{"compound": "anatase TiO2:Sn (7 Sn_Ti per 8 f.u.)", "system": "single SQS, zero stress, space group P-42m, ideal anatase axes with a ≤ b", "method": "PBEsol on r2SCAN+rVV10 geometries", "remark": "not checked against measurements", "average Born effective charge of O along the a axis [e]": -2.19, "average Z*bb(O) [e]": -2.19, "average c-axis Born charge of oxygen [e]": -2.15}
{"compound": "rutile-structured TiO2 with Ti-site Sn substitution (2 in 8 f.u.)", "system": "one quasi-random supercell, fully relaxed lattice, P1 symmetry, parent rutile axes a ≤ b", "method": "PBEsol on r2SCAN+rVV10 geometries", "remark": "not checked against measurements", "average Born effective charge of O along the a axis [e]": -2.80, "average Z*bb(O) [e]": -2.80, "average c-axis Born charge of oxygen [e]": -3.33}